According to HSE06 hybrid DFT, ordered In<sub>0.6</sub>Ga<sub>0.2</sub>Al<sub>0.2</sub>Sb (space group P1) (Cm order with 42% unlike pairs) (remark: doubtful: it includes the strain energy of another functional's geometry) has a ΔE relative to the Cm ordered structure (37% unlike pairs) of -1.008 meV per atom.